Computed values

methylated a-SiO2 representing SiOCH, with surface densities of 2.8 nm⁻² for Si-CH3 and 1.4 nm⁻² for OH, triethylaluminium adsorbed, supercell area of 1.45 nm² by r2SCAN+rVV10 (remark: one patch of a glass that a learned potential made; the slab may have a lower form) -> adsorption-induced dipole moment per cell, positive if its positive end points away from the surface -0.49 e Å, adsorption-energy ZPE correction 0.07 eV, harmonic adsorption entropy at 250 °C and 1 bar -212 J/(mol K)
a-Al2O3 slab with 7.2 surface OH per nm², (dimethylamino)dimethyl(octyl)silane adsorbed, supercell area of 2.22 nm² by r2SCAN+rVV10 (remark: crowded by its periodic images; one patch of a glass that a learned potential made; the slab has a lower form) -> adsorption-induced dipole moment per cell, positive if its positive end points away from the surface 0.55 e Å, adsorption-energy ZPE correction 0.15 eV, harmonic adsorption entropy at 250 °C and 1 bar -280 J/(mol K)
a-HfO2 slab with 6.7 surface OH per nm², methoxytrimethylsilane adsorbed, supercell area of 1.19 nm² by r2SCAN+rVV10 (remark: one patch of a glass that a learned potential made) -> adsorption-induced dipole moment per cell, positive if its positive end points away from the surface 0.24 e Å, adsorption-energy ZPE correction 0.06 eV, harmonic adsorption entropy at 250 °C and 1 bar -204 J/(mol K)
clean (100) surface of TiN, H2O adsorbed on a full inhibitor layer of pyridine (bound by pyridine → C5H4N* + ½ H2; 4.5 per nm²), supercell area of 1.78 nm² by r2SCAN+rVV10 -> adsorption-induced dipole moment per cell, positive if its positive end points away from the surface 0.06 e Å, adsorbate-induced work function shift -0.06 eV, adsorption-energy ZPE correction 0.10 eV, harmonic adsorption entropy at 250 °C and 1 bar -154 J/(mol K)